When BiTeCl (P63mc) is calculated with B3LYP, the length of lattice vector a is 4.379 Å and the cell parameter along the c axis is 15.042 Å. When it is measured, a = 4.241 Å.
When α-SnO is calculated with r²SCAN+D4, the length of lattice vector a is 3.799 Å and the cell parameter along the c axis is 4.813 Å. As measured, it has a = 3.802, c = 4.836 Å (tetragonal).